The N–Ga complex ($\mathrm{N_{O}}$–$\mathrm{Ga_{Al}}$) in corundum (aluminium oxide) (charge -1, atom: Al with 1 N at 1.82 Å and 5 O at 1.87 to 2.02 Å, 1.8 Å from the defect) was studied in HSE06 ΔSCF on r²SCAN geometries (remark: such values missed their lab check, which had only other elements), where its Al 2p binding energy shift with respect to the pristine bulk equals -1.11 eV.
An Al atom (bonded to 3 O at 1.74 to 1.85 Å and 1 Al at 2.65 Å; 1.6 Å from the defect's centre; 4.6 Å into the amorphous Al2O3 from the interface at the Ga face (0001) of GaN) at an O vacancy (charge 0; 4.8 Å into the amorphous Al2O3 from the interface at the Ga face (0001) of GaN) in a stack of GaN(0001)–Al$_2$O$_3$ interface structure was studied in HSE06 ΔSCF (remark: atoms' shifts narrowly missed their lab check; one small model of the interface; the glass has partly ordered; the frozen core made Al's shifts 12% off in test molecules), where its ΔBE (Al 2p, same atom, with defect minus without) equals -0.73 eV.
The N–Al complex ($\mathrm{N_{O}}$–$\mathrm{Al_{Hf}}$) in m-hafnium dioxide (charge +2, on the O site with 3 Hf at 2.04 to 2.14 Å, atom: Al with 4 O at 1.82 to 1.90 Å and 1 N at 1.89 Å, part of the defect) was studied in r²SCAN ΔSCF (remark: such values missed their lab check, which had only other elements), where its Al 2p core-level shift with respect to Al_Hf in the -1 charge state equals 0.05 eV, its Al 2p initial-state CLS vs. Al_Hf (q = -1) equals 0.07 eV and its final-state contribution to the Al 2p core-level shift relative to Al on the Hf site in charge state -1 equals -0.02 eV.
An Al atom (bonded to 5 O at 1.84 to 1.94 Å and 1 N at 2.11 Å; 2.0 Å into the amorphous Al2O3 from the electrode's outer plane) in a stack of amorphous Al$_2$O$_3$ capacitor with TiN(001) electrodes and 5.2 excess O atoms per nm² was studied in PBEsol ΔSCF on r²SCAN geometries (remark: atoms' shifts narrowly missed their lab check; one small model of the interface; the stack has a lower, rebuilt form; the shift's zero is unsure by a few tenths of an eV; the frozen core made Al's shifts 12% off in test molecules), where its ΔBE(Al 2p) vs. the mean in amorphous Al$_2$O$_3$ at 3–5.5 Å from the metal equals -0.09 eV, its Al 2p binding energy shift due to initial-state effects, relative to the mean over Al atoms in the amorphous Al$_2$O$_3$ lying 3 to 5.5 Å from the metal equals 0.39 eV and its final-state term of ΔE$_B$(Al 2p) relative to the mean line 3–5.5 Å from the metal in a-Al$_2$O$_3$ equals -0.48 eV.
Within HSE06 ΔSCF, an Al atom (bonded to 5 O at 1.80 to 1.96 Å; 0.1 Å into the amorphous Al2O3 from the interface) in a stack of amorphous Al$_2$O$_3$ film on amorphous InGaZnO$_4$ (remark: atoms' shifts narrowly missed their lab check; one small model of the interface; the frozen core made Al's shifts 12% off in test molecules) is found to have an E$_B$ − ⟨E$_B$⟩ for Al 2p (average taken inside the amorphous Al$_2$O$_3$) of 0.21 eV.
Within r²SCAN ΔSCF, an Al atom (bonded to 4 O at 1.80 to 1.96 Å and 2 Mo at 2.70 to 2.78 Å; 1.6 Å from the defect's centre; 2.4 Å into the amorphous Al2O3 from the electrode's outer plane) at an O vacancy (1.2 Å outside the electrode's outer plane) in a stack of amorphous Al$_2$O$_3$ layer between (110)-oriented molybdenum electrodes with an additional 6.2 oxygen atoms per square nanometre (remark: atoms' shifts narrowly missed their lab check; one small model of the interface; the stack has a lower, rebuilt form; the shift's zero is unsure by a few tenths of an eV; the frozen core made Al's shifts 12% off in test molecules) is found to have an Al 2p binding energy minus its average over sites 3 to 5.5 Å from the metal in amorphous Al$_2$O$_3$ without the defect of -1.63 eV.
Al on Ge's site next to interstitial H in rutile GeO2 (P42/mnm) (charge 0, atom: Al with 6 O at 1.82 to 1.99 Å, part of the defect) was studied in HSE06 ΔSCF on r²SCAN geometries (remark: such values missed their lab check, which had only other elements), where its Al 2p core-level shift with respect to Al_Ge in the -1 charge state equals 0.60 eV.
An Al atom (bonded to 8 Ti at 2.65 to 2.92 Å and 1 Hf at 3.13 Å; in the electrode's outer plane) in a stack of Ti$_3$AlC(001)/a-HfO$_2$/Ti$_3$AlC(001) stack was studied in r²SCAN ΔSCF (remark: atoms' shifts narrowly missed their lab check; one small model of the interface; the stack's own moments are left out; the frozen core made Al's shifts 12% off in test molecules), where its Al 2p core-level shift relative to the mean binding energy inside the electrode equals -0.37 eV.
Within r²SCAN ΔSCF, the vacancy–Al complex ($\mathrm{V_{O}}$–$\mathrm{Al_{Hf}}$) in ordered Hf$_{0.5}$Zr$_{0.5}$O$_2$ (#7) (polar orthorhombic phase, Hf and Zr in alternate (001) planes, charge +1, on the O site with 2 Hf at 2.04 to 2.13 Å and 1 Zr at 2.17 Å, atom: Al with 5 O at 1.83 to 1.93 Å, part of the defect) (remark: such values missed their lab check, which had only other elements) is found to have an Al 2p core-level shift with respect to Al_Hf in the -1 charge state of 0.15 eV, an Al 2p initial-state CLS vs. Al_Hf (q = -1) of 0.13 eV and a final-state contribution to the Al 2p core-level shift relative to Al on the Hf site in charge state -1 of 0.02 eV.
The O–O complex ($\mathrm{O_{N}}$–$\mathrm{O_{N}}$) in aluminium nitride (charge -2, atom: Al with 1 O at 1.72 Å, 2 N at 1.90 to 1.91 Å and 1 Al at 2.53 Å, 1.7 Å from the defect) was studied in PBEsol ΔSCF on r²SCAN geometries (remark: such values missed their lab check, which had only other elements), where its Al 2p binding energy shift with respect to the pristine bulk equals -2.20 eV.
Within r²SCAN ΔSCF on HSE06 geometries, an Al atom (bonded to 3 N at 1.84 Å; 0.0 Å from the defect's centre; 1.2 Å into the Al0.25Ga0.75N from the interface at the metal face (0001) of Al0.25Ga0.75N) at an Al dangling bond (backed by three N) (charge +1; 1.2 Å into the Al0.25Ga0.75N from the interface at the metal face (0001) of Al0.25Ga0.75N) in a stack of Si$_3$N$_4$ on polar-face Al$_{0.25}$Ga$_{0.75}$N (remark: atoms' shifts narrowly missed their lab check; one small model of the interface; the frozen core made Al's shifts 12% off in test molecules) is found to have a ΔBE (Al 2p, same atom, with defect minus without) of 1.51 eV.
Within PBEsol ΔSCF on HSE06 geometries, an Al atom (bonded to 4 O at 1.82 to 2.01 Å and 1 As at 2.50 Å; 1.3 Å into the amorphous Al2O3 from the interface) in a stack of Al$_2$O$_3$ on the As-terminated (001) face of In$_{0.5}$Ga$_{0.5}$As (remark: atoms' shifts narrowly missed their lab check; one small model of the interface; the alloy is an ordered stand-in; the frozen core made Al's shifts 12% off in test molecules) is found to have an E$_B$ − ⟨E$_B$⟩ for Al 2p (average taken inside the amorphous Al$_2$O$_3$) of -0.65 eV, an initial-state Al 2p core-level shift with respect to the average line position inside the a-Al$_2$O$_3$ of 0.24 eV and a final-state part of the Al 2p CLS (vs. a-Al$_2$O$_3$ interior mean) of -0.89 eV.
Within PBEsol ΔSCF on HSE06 geometries, an Al atom (bonded to 2 O at 1.80 to 1.87 Å and 2 N at 1.88 to 1.90 Å; 1.9 Å from the defect's centre; 0.8 Å into the Al0.25Ga0.75N from the interface at the Ga face (0001) of Al0.25Ga0.75N) at an N vacancy (charge +1; 1.5 Å into the Al0.25Ga0.75N from the interface at the Ga face (0001) of Al0.25Ga0.75N) in a stack of Al$_{0.25}$Ga$_{0.75}$N(0001)–Al$_2$O$_3$ interface structure (remark: atoms' shifts narrowly missed their lab check; one small model of the interface; the glass has partly ordered; includes a wider rearrangement of the stack; atoms move off their sites; the frozen core made Al's shifts 12% off in test molecules) is found to have a ΔBE (Al 2p, same atom, with defect minus without) of 0.57 eV, a ΔE$_B$^initial(Al 2p) vs. the same atom without the defect of 0.51 eV and an Al 2p chemical shift due to final-state effects, relative to the same atom in the defect-free system of 0.06 eV.
Within PBEsol ΔSCF on r²SCAN geometries, an Al atom (bonded to 4 O at 1.76 to 1.79 Å; 5.3 Å into the amorphous Al2O3 from the electrode's outer plane) in a stack of a-Al$_2$O$_3$ with W(110) top and bottom electrodes (remark: atoms' shifts narrowly missed their lab check; one small model of the interface; the stack has a lower, rebuilt form; the shift's zero is unsure by a few tenths of an eV; the frozen core made Al's shifts 12% off in test molecules) is found to have a ΔBE(Al 2p) vs. the mean in amorphous Al$_2$O$_3$ at 3–5.5 Å from the metal of -0.03 eV, an Al 2p binding energy shift due to initial-state effects, relative to the mean over Al atoms in the amorphous Al$_2$O$_3$ lying 3 to 5.5 Å from the metal of -0.30 eV and a final-state term of ΔE$_B$(Al 2p) relative to the mean line 3–5.5 Å from the metal in a-Al$_2$O$_3$ of 0.27 eV.
Within HSE06 ΔSCF, an Al atom (bonded to 4 N at 1.90 to 1.91 Å; 3.4 Å from the defect's centre; 1.0 Å into the Al0.25Ga0.75N from the interface at the N face (000-1) of GaN) at interstitial H (charge +1; 0.2 Å into the GaN from the interface at the N face (000-1) of GaN) in a stack of pseudomorphic Al$_{0.25}$Ga$_{0.75}$N/GaN(0001) (remark: atoms' shifts narrowly missed their lab check; one small model of the interface; the alloy is an ordered stand-in; the frozen core made Al's shifts 12% off in test molecules) is found to have an Al 2p binding energy shift referenced to the average in the interior of defect-free Al$_{0.25}$Ga$_{0.75}$N of 0.37 eV.
Within PBEsol ΔSCF on HSE06 geometries, an Al atom (bonded to 6 O at 1.83 to 2.06 Å; 2.2 Å into the amorphous Al2O3 from the interface) in a stack of amorphous Al$_2$O$_3$ layer on beta-Ga$_2$O$_3$(-201) (remark: atoms' shifts narrowly missed their lab check; one small model of the interface; the glass has partly ordered; the frozen core made Al's shifts 12% off in test molecules) is found to have an E$_B$ − ⟨E$_B$⟩ for Al 2p (average taken inside the amorphous Al$_2$O$_3$) of -0.26 eV, an initial-state Al 2p core-level shift with respect to the average line position inside the a-Al$_2$O$_3$ of -0.10 eV and a final-state part of the Al 2p CLS (vs. a-Al$_2$O$_3$ interior mean) of -0.16 eV.